Calculations on a Ga atom (bonded to 5 O; to 4 O without the defect; 3.64 Å from the defect) at an O vacancy (charge +2; the missing O was bonded to 3 Ga; nearest metals Ga at 1.8 Å, Ga at 1.9 Å, Ga at 3.3 Å, Ga at 3.5 Å and Ga at 3.6 Å) in amorphous InGaO_x (In/Ga = 1/5) with LAK on r2SCAN geometries (remark: such values missed their lab check; a learned potential made the glass; includes a lasting rearrangement of the glass) yield a nuclear quadrupole coupling constant C_Q of ⁷¹Ga of 11.9 MHz.

With HSE06 on r2SCAN+rVV10 geometries, we obtain for ZnO (wurtzite), Li content 25% and In content 25% of cation sites (cell relaxed to zero stress, single Zn₂₄Li₁₂In₁₂O₄₈ SQS, lowest-energy polarization inversion path found with no imposed uniformity, 48 f.u.) (remark: not checked against measurements) a ferroelectric switching barrier of 27.6 meV per formula unit.

With r2SCAN ΔSCF, we obtain for the Hf(Si)-O(N) complex in beta-trisilicon tetranitride (charge +1, on the N site with 3 Si at 1.73 Å, atom: Hf with 4 N at 1.97 to 2.76 Å and 1 O at 2.04 Å, part of the defect) (remark: such values missed their lab check, which had only other elements; the frozen core may make Hf's shifts 10 to 20% too large) a Hf 4f binding energy minus that of hafnium substituting for silicon in charge state 0 of 1.17 eV, an initial-state component of the Hf 4f XPS chemical shift, referenced to hafnium substituting for silicon in the 0 charge state of 1.17 eV and a final-state contribution to the Hf 4f core-level shift relative to Hf on the Si site in charge state 0 of 0.00 eV.

Calculations on solid Sn(C6H11S)4 (C6H11S has SMILES [S-]C1CCCCC1) (crystalline molecular solid, P42/n symmetry, primitive-cell Z = 2) with rev-vdW-DF2 (remark: this method missed its lab check on differences between like compounds) yield a zero-point energy difference (gas − solid) of -1.4 kJ mol⁻¹.